{"formula": "YInGaN3", "case": "(100) slab, approximately 11 Å thick, indexed in the ordered unit cell, with P on the outermost N sites", "xc": "HSE", "ionization potential (IP) [eV]": 5.86}
{"formula": "Ag2CuInS4(100)", "sg": "I-4, tetragonal", "case": "film thickness 5.6 Å", "xc": "r2SCAN+D3(BJ)-ATM", "ionization potential (IP) [eV]": 5.57}
{"formula": "BaLaFeO4(100)", "sg": "I4mm, tetragonal", "case": "film thickness 3.8 Å", "xc": "r²SCAN", "ionization potential (IP) [eV]": 4.28}
{"formula": "tetragonal yttrium niobate(101)", "case": "film thickness 9.3 Å", "xc": "GGA-PBEsol", "ionization potential (IP) [eV]": 5.49}
{"formula": "Ga4NP2As(010)", "sg": "Cm, monoclinic", "case": "film thickness 3.7 Å", "xc": "DFT-LDA", "ionization potential (IP) [eV]": 5.86}
{"formula": "HgSnS(11-20)", "sg": "P3m1, trigonal", "case": "film thickness 9.9 Å", "xc": "HSE", "ionization potential (IP) [eV]": 4.99}
{"formula": "Cs2Al2P2S(010)", "sg": "C2/m, monoclinic", "case": "film thickness 7.9 Å", "xc": "WC", "ionization potential (IP) [eV]": 3.90}
{"formula": "MgVI4", "case": "neutral I vacancy (next to 2 Mg and 1 V) in a sheet, 36-atom cell", "xc": "HSE", "ionization potential (IP) [eV]": 4.25}
{"formula": "cuprite (cuprous oxide)", "case": "(311) facet, film thickness 3.8 Å", "xc": "GGA-PBEsol", "ionization potential (IP) [eV]": 4.98, "experimental value": "Cu2O (Pn-3m): ionisation energy = 5.15 eV (photoemission threshold)"}
{"formula": "ordered Cs0.5Rb0.5InO(010)", "sg": "Cm, monoclinic", "case": "film thickness 3.6 Å", "xc": "r2SCAN+D3(BJ)-ATM", "remark": "doubtful: the cells may differ in a second way, such as a distortion that only some of them made, so their differences needn't come from the stated change", "ionization potential (IP) [eV]": 3.22}
{"formula": "ordered GeSe0.5Te0.5(010)", "sg": "Cm, monoclinic", "case": "film thickness 10.1 Å", "xc": "r²SCAN", "ionization potential (IP) [eV]": 5.04}
{"formula": "Hg5SeTe4", "sg": "Cm", "case": "(010) surface, 9.1 Å film", "xc": "HSE", "remark": "doubtful: the cells may differ in a second way, such as a distortion that only some of them made, so their differences needn't come from the stated change", "ionization potential (IP) [eV]": 5.41}